TaVBr6 in P-31m, trigonal
functional: r2SCAN+rVV10
energy separation between spin-up and spin-down conduction band minima: 0.00 eV

Cr2F7 in Imma, orthorhombic
functional: r2SCAN meta-GGA
energy separation between spin-up and spin-down conduction band minima: 0.00 eV

KFeBr3 in Pnma, orthorhombic
functional: r2SCAN+rVV10
energy separation between spin-up and spin-down conduction band minima: 0.00 eV

chromium(IV) fluoride (CrF4) in I41md, tetragonal
functional: r2SCAN meta-GGA
energy separation between spin-up and spin-down conduction band minima: 0.00 eV

K2MnBr6 in I4/m, tetragonal
functional: r2SCAN meta-GGA
energy separation between spin-up and spin-down conduction band minima: 0.00 eV

CuFeSiO4 in Fdd2
functional: r2SCAN+rVV10
energy separation between spin-up and spin-down conduction band minima: 0.00 eV

NiMnSe2 in C2, monoclinic
functional: r2SCAN meta-GGA
energy separation between spin-up and spin-down conduction band minima: 1.23 eV

FeTeBr7 in P1
functional: r2SCAN+rVV10
energy separation between spin-up and spin-down conduction band minima: 0.00 eV

Li7Fe9O16 in P1
functional: r2SCAN+U
energy separation between spin-up and spin-down conduction band minima: 0.05 eV

spinel CdCr2Se4 in Fd-3m
functional: r2SCAN meta-GGA
energy separation between spin-up and spin-down conduction band minima: 0.09 eV

CoCr2Se4 in C2/m
functional: r2SCAN meta-GGA
energy separation between spin-up and spin-down conduction band minima: 0.00 eV

MnCr2Se4 in C2/m, monoclinic
functional: r2SCAN+rVV10
energy separation between spin-up and spin-down conduction band minima: 0.00 eV

CuFeCl4 in P-42c, tetragonal
functional: r2SCAN+rVV10
energy separation between spin-up and spin-down conduction band minima: 0.00 eV

LiFeTiO4 in Imma, orthorhombic
functional: r2SCAN+rVV10
energy separation between spin-up and spin-down conduction band minima: 0.00 eV